Formula; Space group; Method; Result
SrAl2Ga2; #164; PW91; average DOS within approximately ±0.2 eV of the Fermi level 0.445 states/eV per atom
PdPtS2; C2/m; r2SCAN+rVV10; calculated band gap 0.0 eV